First-principles data

Compound; Space group; Theory; Result
CaHfN2; P4/nmm; PBEsol; "C13 92.51 GPa; C33 196.7 GPa; C44 31.83 GPa; Poisson's ratio from the Hill-averaged bulk and shear moduli 0.407"
ordered AlP0.25As0.75; I-42m, no. 121; r²SCAN; "C13 58.76 GPa; C33 122.4 GPa; C44 60.69 GPa; Poisson's ratio from the Hill-averaged bulk and shear moduli 0.255; empirically predicted hardness HV 7.077 GPa; aggregate compressional wave velocity VP 6.479 km s⁻¹"
Zn3Al2Te6; R3; PBEsol; "C13 17.38 GPa; C33 84.10 GPa; C44 17.42 GPa; Poisson's ratio from the Hill-averaged bulk and shear moduli 0.263; aggregate compressional wave velocity VP 3.471 km s⁻¹; shear sound speed (polycrystalline) 1.967 km s⁻¹"
VGaRu2; P4/mmm, no. 123; HSE06; "C13 175.0 GPa; C33 462.7 GPa; C44 146.4 GPa; Poisson's ratio from the Hill-averaged bulk and shear moduli 0.277; aggregate compressional wave velocity VP 6.694 km s⁻¹; shear sound speed (polycrystalline) 3.716 km s⁻¹"
Ag2CdI4; P-42m, no. 111; GFN1-xTB (tight binding); "C13 11.19 GPa; C33 20.30 GPa; C44 9.03 GPa; Poisson's ratio from the Hill-averaged bulk and shear moduli 0.302; aggregate compressional wave velocity VP 2.031 km s⁻¹; shear sound speed (polycrystalline) 1.081 km s⁻¹"
AlGaSe5; I-4, no. 82; vdW-DF-C09; "C13 14.28 GPa; C33 99.71 GPa; C44 20.22 GPa; Poisson's ratio from the Hill-averaged bulk and shear moduli 0.188; aggregate compressional wave velocity VP 3.630 km s⁻¹; shear sound speed (polycrystalline) 2.249 km s⁻¹"
LiInGe2O6; R3, no. 146; PBEsol; "C13 93.17 GPa; C33 271.4 GPa; C44 89.55 GPa; Poisson's ratio from the Hill-averaged bulk and shear moduli 0.265; aggregate compressional wave velocity VP 6.980 km s⁻¹; shear sound speed (polycrystalline) 3.946 km s⁻¹"
Al4C2SSe; I-4; PBEsol; "C13 86.92 GPa; C33 157.8 GPa; C44 90.41 GPa; Poisson's ratio from the Hill-averaged bulk and shear moduli 0.260; aggregate compressional wave velocity VP 7.838 km s⁻¹; shear sound speed (polycrystalline) 4.464 km s⁻¹"